Computed values

rhombohedral BaF6Si (No. 148) / r²SCAN / magnetic moment per atom 0.00 Bohr magnetons per atom